Computed values

| Crystal | Symmetry | System | Method | Cell volume per atom [A^3/atom] |
|---|---|---|---|---|
| Zr3TiO8 | Pmm2 | - | PBE+U | 11.3 |
| InGaPAs | R3m | - | PBEsol | 24.1 |
| SnSi5Ge6 | P3m1 | -1.5% biaxial strain in the (0001) plane | PET-OMat-S (machine-learned potential) | 22.6 |
| Al4B4N7P | Pmm2 | - | r2SCAN+D3(BJ) | 12.2 |